* Ga2 Mo2 Ti1(100) surface (space group P4/mbm, no. 127), 13.3 Å thick layer: r2SCAN meta-GGA surface formation energy 2.76 J m-2
* Ge1 S1(11-20) surface (space group R3m, no. 160), 5.6 Å thick layer: PET-OMAD-S (machine-learned potential) surface formation energy 0.51 J m-2
* Pb1 Se2 Sn1(100) surface (space group P4/nmm, no. 129), 8.7 Å thick layer: PET-MAD-S 1.6 (machine-learned potential) surface formation energy 0.23 J m-2
* Ba1 Co1 La2(11-20) surface (space group R-3m, no. 166), 8.1 Å thick layer: DFT (PBEsol) surface formation energy 0.78 J m-2
* Rh3 Si1(101) surface (space group I4/mcm, no. 140), 8.6 Å thick layer: HSE06 hybrid DFT (remark: doubtful: it includes the strain energy of another functional's geometry) surface formation energy 2.09 J m-2
* Ca1 Ir1 Mg2(110) surface (space group Cmcm, no. 63), 11.7 Å thick layer: rev-vdW-DF2 (remark: doubtful: it includes the strain energy of another functional's geometry) surface formation energy 1.14 J m-2
* CsMgBi (space group P4/nmm), (100) surface, 10.0 Å film: r2SCAN meta-GGA surface formation energy 0.35 J m-2
* Bi3InS6 (space group P21/m), (010) surface, 6.0 Å film: DFT-LDA (remark: doubtful: it includes the strain energy of another functional's geometry) surface formation energy 0.75 J m-2
* Al1 Zn1 Zr2(010) surface (space group Amm2, no. 38), 6.7 Å thick layer: HSE12s (remark: doubtful: it includes the strain energy of another functional's geometry) surface formation energy 1.81 J m-2
* Ti1 Zn1 Zr4(101) surface (space group P4/mmm, no. 123), 12.0 Å thick layer: DFT (PBEsol) surface formation energy 1.97 J m-2
* Ge1 Hf1 Ni1(100) surface (space group Pnma, no. 62), 12.9 Å thick layer: HSE06 hybrid DFT (remark: doubtful: it includes the strain energy of another functional's geometry) surface formation energy 2.48 J m-2
* CrNbCN (space group R3m), (11-20) surface, 6.1 Å film: PET-OMat-S (machine-learned potential) surface formation energy 2.12 J m-2